Calculated properties

formula; symmetry; case; theory; result
MnNi6Zn; P-6m2; -2.4% uniaxial strain along [1-100]; r²SCAN; volume 11 A^3/atom
RbPdF6; R-3m; -; GGA-PBEsol; enthalpy of formation -1.6 eV/atom